| Crystal | Space group | Case | Method | Result | measured |
|---|---|---|---|---|---|
| hcp hafnium | P6<sub>3</sub>/mmc | -0.5% isotropic strain within the (10-10) plane | r²SCAN | lowest zone-centre optic mode frequency (negative when imaginary) 87.69 1/cm; e-ph coupling constant 0.386; 300 K electron mean free path 5.516 nm | unstrained Hf (P63/mmc): electron–phonon coupling constant = 0.34 (empirical, from tunnelling, Tc and specific heat) |
| ordered Cd<sub>0.25</sub>Hg<sub>0.75</sub>O | Pm | -1% isotropic strain within the (010) plane | PET-MAD-S 1.6+D3(BJ) (machine-learned potential) | lowest zone-centre optic mode frequency (negative when imaginary) 21.85 1/cm | - |
| germanium ditelluride (GeTe<sub>2</sub>) | I4/mmm | at the lattice parameters of SnTe<sub>2</sub> | rVV10 | lowest zone-centre optic mode frequency (negative when imaginary) -93.09 1/cm | - |
| GaIn<sub>2</sub>P<sub>2</sub>Sb | I-4m2 | under 0.5 GPa pressure | GGA-PBEsol | lowest zone-centre optic mode frequency (negative when imaginary) 38.34 1/cm; lattice thermal conductivity at 300 K, averaged over x, y and z 9.713 W/(m K); lattice thermal conductivity κ<sub>⊥</sub> (normal to c) at 300 K 11.58 W/(m K); mean κ<sub>lat</sub> of the monoisotopic crystal at T = 300 K 9.801 W/(m K) | - |
| InSc<sub>3</sub>Sr<sub>2</sub>O<sub>8</sub> | Cm | - | r²SCAN | lowest zone-centre optic mode frequency (negative when imaginary) 82.76 1/cm | - |
| CdPt<sub>5</sub>P | P4/mmm | - | r²SCAN | lowest zone-centre optic mode frequency (negative when imaginary) 57.79 1/cm | - |
| Al<sub>2</sub>Pt<sub>3</sub>Mo | P4/mmm | at the lattice parameters of MoRh<sub>3</sub>Al<sub>2</sub> | r²SCAN | lowest zone-centre optic mode frequency (negative when imaginary) 75.32 1/cm | - |
| ordered AgIn<sub>0.5</sub>Ga<sub>0.5</sub>Te<sub>2</sub> | I-4 | under 4 GPa pressure | GGA-PBEsol | lowest zone-centre optic mode frequency (negative when imaginary) 12.96 1/cm | - |
| ordered In<sub>0.2</sub>Al<sub>0.8</sub>As<sub>0.4</sub>Sb<sub>0.6</sub> | Cm | -2% [010] uniaxial strain | PET-OMAD-S+D3(BJ) (machine-learned potential) | lowest zone-centre optic mode frequency (negative when imaginary) 37.21 1/cm | - |
| Mn<sub>4</sub>TiSc | F-43m | - | SevenNet-0 (machine-learned potential) | lowest zone-centre optic mode frequency (negative when imaginary) 127.6 1/cm | - |
| tantalum phosphide (TaP) | I4<sub>1</sub>md | -0.8% [110] uniaxial strain | GGA-PBEsol | lowest zone-centre optic mode frequency (negative when imaginary) 144.3 1/cm | - |
| aluminum arsenate (AlAsO<sub>4</sub>) | Cmcm | - | r²SCAN | lowest zone-centre optic mode frequency (negative when imaginary) 173.0 1/cm; lattice thermal conductivity at 300 K, averaged over x, y and z 17.73 W/(m K); mean κ<sub>lat</sub> of the monoisotopic crystal at T = 300 K 17.75 W/(m K) | - |
| GeS2 | P41212 | - | PET-MAD-S 1.6 (machine-learned potential) | lowest zone-centre optic mode frequency (negative when imaginary) 48.75 1/cm | - |
| ordered In<sub>0.25</sub>Ga<sub>0.5</sub>Al<sub>0.25</sub>As | Pmm2 | +1.6% isotropic strain within the (100) plane | GGA-PBEsol | lowest zone-centre optic mode frequency (negative when imaginary) 52.79 1/cm | - |
| ordered Ga<sub>1.5</sub>Al<sub>0.5</sub>NP | Cm | - | GGA-PBEsol | lowest zone-centre optic mode frequency (negative when imaginary) 77.64 1/cm | - |
| Ca2PtAuP2 | P-6m2 | +4.5% biaxial strain in the (001) plane, other dimensions held | GGA-PBEsol | lowest zone-centre optic mode frequency (negative when imaginary) 40.11 1/cm | - |